crystal & symmetry & theory & result & observed \\
\hline
CsInSe₂O₆ & No. 166 & r²SCAN & density 4.56 g/cm³; cohesive energy 3.90 eV/atom & - \\
Ba₃SiO₅ & No. 140 & r²SCAN & density 5.75 g/cm³; energy above competing phases -5 meV/atom; cohesive energy 5.93 eV/atom & - \\
ScNbN2 & P63/mmc & GGA-PBE & density 6.33 g/cm³; energy above competing phases -124 meV/atom; cohesive energy 7.06 eV/atom; states at Fermi level 0.00 per eV per atom & - \\
Th₃GeO₈ & No. 121 & r²SCAN & density 8.75 g/cm³; energy above competing phases 74 meV/atom; cohesive energy 7.23 eV/atom & - \\
WScO₄F & No. 15 & r²SCAN & density 4.63 g/cm³; cohesive energy 6.50 eV/atom & - \\
GaZnLa & No. 62 & r²SCAN & density 6.72 g/cm³; cohesive energy 3.37 eV/atom; states at Fermi level 0.317 per eV per atom & - \\
BeRh₂Si & No. 123 & r²SCAN & density 8.72 g/cm³; energy above competing phases 87 meV/atom; cohesive energy 5.61 eV/atom; states at Fermi level 0.31 per eV per atom & - \\
PaCsO₃ & No. 148 & r2SCAN+rVV10 & density 6.40 g/cm³; cohesive energy 6.53 eV/atom & - \\
Sm4Mg3Co2 & P2/m & r²SCAN & density 5.81 g/cm³; energy above competing phases 18 meV/atom; states at Fermi level 0.75 per eV per atom & - \\
Gd₂PbI₂ & No. 164 & r2SCAN+rVV10 & density 7.08 g/cm³; energy above competing phases -34 meV/atom; cohesive energy 4.13 eV/atom & - \\
Ni₄SiP & No. 123 & r²SCAN & density 6.81 g/cm³; energy above competing phases 74 meV/atom; cohesive energy 4.90 eV/atom; states at Fermi level 0.76 per eV per atom & - \\
PbCuLa & No. 216 & r²SCAN & density 8.64 g/cm³; cohesive energy 4.11 eV/atom; states at Fermi level 0.076 per eV per atom & - \\
Pt₃Ba & No. 141 & r²SCAN & density 13.51 g/cm³; energy above competing phases 53 meV/atom; cohesive energy 5.43 eV/atom; states at Fermi level 0.41 per eV per atom & - \\
BaAg2GeS4 & I-42m & r²SCAN & density 4.85 g/cm³; energy above competing phases -33 meV/atom; cohesive energy 3.87 eV/atom & density 4.93 g/cm³ (tetragonal, calculated from X-ray cell) \\
ordered LiBa₀.₅Ca₀.₅H₃ & No. 123 & GGA-PBEsol & density 3.06 g/cm³ & - \\
CsPa2Sc2As5 & R-3m & GGA-PBE & density 6.74 g/cm³; cohesive energy 4.81 eV/atom; states at Fermi level 0.67 per eV per atom & - \\